Computed values

## Si jump along O-Si⁴⁺-O around site 8 (Si-O-Si bond angles of 134° and 125°) in Si(001)/SiO2 interface model A strained by +0.7%
HSE06 hybrid DFT results
formation energy E_f relative to the atom in bulk crystalline Si: 4.29 eV
reaction energy ΔE for the diffusion step: -0.830 eV
migration energy: 0.63 eV

## C hopping along Si⁰-Si³⁺-O at a Si(110)/SiO2 interface, model H (entry 17: Si-Si 2.34 Å, Si-O-Si 129°)
HSE06 (CP2K, on relaxed structures) results
formation energy E_f relative to the atom in bulk crystalline Si: 1.99 eV

## oxygen diffusion via Si⁰–Si¹⁺–O in Si(001)/SiO2 interface model A (entry 16: d(Si–Si) = 2.34 Å, ∠Si–O–Si = 139°)
r2SCAN (VASP, on a learned potential's structure, mesh: 2) results
formation energy E_f relative to the atom in bulk crystalline Si: -0.36 eV

## P jump via Si3+–O–Si4+ in Si(110)–SiO2 interface model C (crossing site 5, ∠Si–O–Si = 132°)
HSE06 (VASP, on a learned potential's structure, mesh: 2) results
formation energy E_f relative to the atom in bulk crystalline Si: 2.43 eV

## interfacial Pt hop in Si(110)/SiO2 (model D, path Si²⁺-O-Si⁴⁺, across 30, θ(Si-O-Si) = 163°, strain ε = +2.0%)
r2SCAN (VASP, relaxed, arrangements: 3) results
formation energy E_f relative to the atom in bulk crystalline Si: 2.49 eV